Computed values

Ru3Ni3Ge2Si (P-62m, #189) / PBEsol / bulk modulus K: 244 GPa
Sc3RuLiAg (I4/mmm, #139) / PBEsol / bulk modulus K: 79 GPa